rev-vdW-DF2 run on amorphous SiO2 with 4.1 OH per nm², band of the antisymmetric Si-O stretch of O bonded to two Si (mixed with the Si-O stretch of OH bonded to Si; the lower in wavenumber of 2 such; one mode per cell) at the reacting site after the step O-H* + O-SiMe2(NMe2)* → (O)2SiMe2* + HNMe2 (earlier: SiMe2(NMe2)2 binds at O-H and loses NMe2 as HNMe2), 1.5 nm² cell (remark: one small patch, and a learned potential made the glass; the product may have lower forms) finished: bond length averaged over the stretching bonds = 1.663 Å
GGA-PBEsol run on H-covered Si(110), band of the Si-H stretch of SiH bonded to Ge and two Si (one mode per cell) at the reacting site before the step H* + H* → H2(g) (at two bonded surface atoms (Ge-H and Ge-H)), 1.3 nm² cell finished: bond length averaged over the stretching bonds = 1.508 Å